Calculated properties

SbAsO3 (R3m, no. 160)
functional: HSE06
calculated smallest direct band-gap energy Eg,dir: 3.97 eV
D_calc: 4.05 g/cc
formation energy ΔEcp relative to the most competing phases: 81 meV per atom

dimercury sulfate (P2/c, no. 13)
functional: HSE06
calculated smallest direct band-gap energy Eg,dir: 4.06 eV

aluminium antimonate (Cmmm, no. 65)
functional: r2SCAN
calculated smallest direct band-gap energy Eg,dir: 2.70 eV

Li2SiO3 (Cmc21)
functional: r2SCAN
calculated smallest direct band-gap energy Eg,dir: 6.38 eV

RbBaLaBr6 (P-6, no. 174), no spin
functional: r2SCAN+rVV10
calculated smallest direct band-gap energy Eg,dir: 3.57 eV

In2ZrS4Cl2 (P-3m1)
functional: HSE06+D3
calculated smallest direct band-gap energy Eg,dir: 2.64 eV
D_calc: 4.20 g/cc
formation energy ΔEcp relative to the most competing phases: 33 meV per atom

La2AlO3N (I4mm, no. 107)
functional: HSE06
calculated smallest direct band-gap energy Eg,dir: 2.20 eV

Ba4BiAsO (I4mm, no. 107)
functional: HSE06
calculated smallest direct band-gap energy Eg,dir: 1.12 eV

germanium disulphide (P42/nmc, no. 137)
functional: HSE06
calculated smallest direct band-gap energy Eg,dir: 2.46 eV

silver(III) fluoride (P212121, no. 19)
functional: r2SCAN+rVV10
calculated smallest direct band-gap energy Eg,dir: 0.22 eV

ScSCl (Pmmn, no. 59)
functional: HSE06
calculated smallest direct band-gap energy Eg,dir: 3.17 eV

CsBiOSe (Cmc21)
functional: HSE06
calculated smallest direct band-gap energy Eg,dir: 1.63 eV
D_calc: 5.84 g/cc

thallium monofluoride (P-43m, no. 215)
functional: HSE06
calculated smallest direct band-gap energy Eg,dir: 3.22 eV

SrCu2GeSe4 (Ama2, no. 40)
functional: HSE06
calculated smallest direct band-gap energy Eg,dir: 1.86 eV

SnIF (Pnma, no. 62)
functional: HSE06
calculated smallest direct band-gap energy Eg,dir: 3.06 eV

CsNbW2O9 (Cmm2)
functional: HSE06
calculated smallest direct band-gap energy Eg,dir: 4.18 eV
calculated SOC-corrected band gap: 3.58 eV
D_calc: 6.50 g/cc
formation energy ΔEcp relative to the most competing phases: -5 meV per atom

TlPd2S3 (R-3m, no. 166)
functional: HSE06
calculated smallest direct band-gap energy Eg,dir: 1.62 eV

NaMgP (P4/nmm, no. 129)
functional: HSE06
calculated smallest direct band-gap energy Eg,dir: 2.47 eV

orthorhombic caustic soda
functional: HSE06
calculated smallest direct band-gap energy Eg,dir: 4.70 eV

thortveitite-type Sc2Ge2O7 (C2/m)
functional: HSE06
calculated smallest direct band-gap energy Eg,dir: 6.41 eV
D_calc: 4.21 g/cc
formation energy ΔEcp relative to the most competing phases: -7 meV per atom

NaBO2 (P21/c)
functional: HSE06
calculated smallest direct band-gap energy Eg,dir: 6.41 eV

ZnSe2S (Ama2)
functional: HSE06
calculated smallest direct band-gap energy Eg,dir: 1.97 eV

ScSF (Pmmn, no. 59)
functional: HSE06
calculated smallest direct band-gap energy Eg,dir: 3.37 eV

Na2LiNbO4 (P2/c, no. 13)
functional: r2SCAN
calculated smallest direct band-gap energy Eg,dir: 4.66 eV